Crystal & Space group & System & Method & Remark & Result \\
\hline
4H-CSi & P6$_{3}$mc & complex of a substitutional fluorine impurity at the carbon site and a substitutional phosphorus impurity at the carbon site, in its lowest form at each charge & HSE06 hybrid DFT & not checked against measurements & (+1/0) charge transition level above the VBM at -1.5% hydrostatic volume change 2.588 eV; (+1/0) charge transition level above the VBM at +1.5% hydrostatic volume change 2.574 eV; ε(+1/0) − E$_{VBM}$ at -2% biaxial (001) strain 2.414 eV; ε(+1/0) − E$_{VBM}$ at +2% biaxial (001) strain 2.600 eV; CTL (+1/0) from the valence band edge at -1% strain, [100] uniaxial loading, most favourable orientation 2.534 eV; CTL (+1/0) from the valence band edge at +1% strain, [100] uniaxial loading, most favourable orientation 2.536 eV \\
thermal ALD of CoSi$_{2}$ on its own Si-terminated (111) face with [CoCl$_{2}$(tmeda)] in the first half-cycle and Si$_{3}$H$_{8}$ in the second & - & doses: 10 Pa for 2 s then 100 Pa for 10 s, with 5 s purges, tmeda: tetramethylethylenediamine & a mean-field microkinetic model on r2SCAN+rVV10//rev-vdW-DF2 (worse than guessing on published processes) & this model missed its lab check; growth from the precursor alone may be false; the precursor already loosens a ligand as it lands; the model has no sink for the precursor's carbon, so any that stays limits growth; some by-products' volatility is assumed; saturation is unsure, as dense layers rebuild the surface; self-limited growth; the amount may depend on the film's assumed reach & net growth per cycle (GPC) of Co at 400 °C 8.6 atoms/nm²; net growth per cycle (GPC) of Si at 400 °C 17 atoms/nm² \\
SiF$_{4}$/Si(100)-p(2×2), clean surface with buckled dimers & - & coverage 0.85 per nm², intact & r2SCAN+rVV10 & at best metastable, as a reacted form is lower in r2SCAN+rVV10 & surface deformation energy 0.00 eV; E$_{def}$(adsorbate) 0.00 eV; adsorbate-surface interaction energy E$_{int}$ at the adsorbed geometry -0.32 eV; non-local dispersion part of the adsorption energy -0.17 eV; adsorption-induced change in zero-point energy 0.01 eV; highest harmonic vibrational frequency of the adsorbate 1023 cm-1 \\
AlN & P6$_{3}$mc & ordered alloy with iron at a site fraction x = 1/8 on the aluminum sublattice, wurtzite structure, neutral Al7FeN8 cell of symmetry P3m1, in shear on (10-10) along [-12-10], other stresses relaxed & r2SCAN meta-GGA & not checked against measurements; earlier instabilities weren't tested & theoretical shear strength at the first true-stress peak 18.3 GPa; engineering shear strain γ$_{m}$ corresponding to the stress maximum 22.9 %; change in ideal shear strength relative to the pure host -8.0 % \\
hexagonal La$_{2}$O$_{3}$ & - & silver at an interstitial site & HSE06 hybrid DFT & a lower state may be missing; this method missed its lab check on levels & ZPL position for electron capture by a center of charge +2 4.50 eV; E$_{rel}$ (e⁻ capture at q = +2) 1.05 eV; average phonon energy for electron capture in charge state +2 54 meV; lower bound on the electron–phonon coupling strength (Huang–Rhys S) for electron capture at defect charge +2 19.6; classical ΔE$_{b}$ for nonradiative electron capture at charge +2 2.82 eV; luminescence peak if a centre of charge +2 captures an electron radiatively 3.45 eV \\
an isolated pair of neutral Cd and Bi atoms & - & lowest electronic state found, spin-unrestricted & scalar-relativistic Hartree-Fock & unlike r2SCAN's & number of spin-up minus spin-down electrons with the atoms 0.6 Å apart 5; number of spin-up minus spin-down electrons with the atoms 2.2 Å apart 3; number of spin-up minus spin-down electrons with the atoms 2.4 Å apart 3 \\
zinc-blende InAs & F-43m & N on As's site, neutral, 1e20 defects/cm³ & r2SCAN + T-matrix and Boltzmann transport & this method missed its lab check; the host's gap nearly or wholly closes in this functional & average phonon-defect relaxation rate 1/τ at 0.5 THz, mass mismatch only 0.017 ns⁻¹; average phonon-defect relaxation rate 1/τ at 1 THz, mass mismatch only 0.36 ns⁻¹; average phonon-defect relaxation rate 1/τ at 1.5 THz, mass mismatch only 4.0 ns⁻¹; average phonon-defect relaxation rate 1/τ at 2 THz, mass mismatch only 7.8 ns⁻¹ \\
α-cristobalite SiO2(101) with 4.9 single silanols per nm² & - & Cl atom (in Cl3HHfLaO2; bonded to Hf and La) of the adsorbed product of the step La-O-H* + HfCl4 → La-O-HfCl3* + HCl (earlier: LaCp3 binds at O-H and loses Cp as CpH, then H2O replaces the grafted group's Cp with OH, releasing CpH (twice)), coverage 0.61 per nm² & PBEsol ΔSCF on r2SCAN+rVV10 geometries & its lab check passed, but had no case like this; the product may have lower forms & Cl 2p3/2 binding energy (referenced to the vacuum level of the adsorbate-free surface, calibrated to one measured line) 204.84 eV \\